DFT results

| crystal | space group | case | method | result | measured |
|---|---|---|---|---|---|
| In2SnBr2I2(1 1 0) | C2/m | 12.4 Å thick layer | optB86b-vdW | calculated minimum direct energy gap 1.878 eV | - |
| ordered Cd0.5Hg0.5Te | P21/c | two-dimensional structure, 3L | rVV10 | calculated minimum direct energy gap 0.682 eV | - |
| MgAgInSe3 | Cm | - | TASK | calculated minimum direct energy gap 1.437 eV | - |
| ZnTe | P63mc | (10-10) surface, 3.7 Å film | HSE06@PBE | calculated minimum direct energy gap 2.756 eV | bulk ZnTe (sphalerite, F-43m): band gap = 2.25 eV (at Γ) |
| CuCdAlTe3(0 1 0) | Cm | 4.3 Å thick layer | HISS | calculated minimum direct energy gap 2.909 eV | - |
| TaS2H | R3m | two-dimensional structure, 2L | HSE12 | calculated minimum direct energy gap 3.441 eV | - |
| Fr2Se | - | (110)-oriented film, approximately 15 Å thick | TM | calculated minimum direct energy gap 1.251 eV | - |
| In2GaAlSe6(0 0 1) | C2/c | 5.3 Å thick layer | HSE06 | calculated minimum direct energy gap 2.454 eV | - |
| Ba2InO3Cl | P4/nmm | - | HISS | calculated minimum direct energy gap 4.977 eV | - |
| CsTlTeSe2(0 1 0) | C2/m | 8.1 Å thick layer | HISS | calculated minimum direct energy gap 0.671 eV | - |
| chalcopyrite BeGeAs2(1 1 0) | - | 7.6 Å thick layer | HSE06 | calculated minimum direct energy gap 1.611 eV | - |
| Zn6Se5Te(10-10) | P31m | 18.1 Å thick layer | HSE06 | calculated minimum direct energy gap 2.582 eV | - |
| LiPoO2Br | P21/m | (010) surface, 6.1 Å film | PBEsol | calculated minimum direct energy gap 2.813 eV | - |
| ordered InSe0.75S0.25 | Pm | two-dimensional structure, 2L | SCAN+rVV10 | calculated minimum direct energy gap 1.479 eV | - |
| ordered HfS1.75Se0.25 | Cm | two-dimensional structure, 1-layer-thick film | HSE06+D3(BJ) | calculated minimum direct energy gap 1.918 eV; harmonic mean of the directional hole effective masses 0.253 m_e | - |
| MgTl2Cl4 | C2/m | (001) surface, 15.1 Å film | HSE06 | calculated minimum direct energy gap 4.691 eV | - |